Simulation summary

1. baddeleyite (zirconia), oxygen divacancy (V$_{\mathrm{O}}$–V$_{\mathrm{O}}$), charge +1, spin 1/2, on the O site with 4 Zr at a mean 2.21 Å and the O site with 3 Zr at a mean 2.09 Å, about C1 symmetry, nucleus: Zr with 5 O at 2.03 to 2.23 Å, 3.47 Å from the atom with the most spin: PBEsol on HSE06 geometries (remark: hardly checked against measurements for such a metal; much of the isotropic part may be the PAW potential's error; the isotropic part is numerically unsure by about 3 MHz; the orbital term is left out, and may be large; the isotropic part lacks core polarization) isotropic ⁹¹Zr hyperfine coupling a -21.8 MHz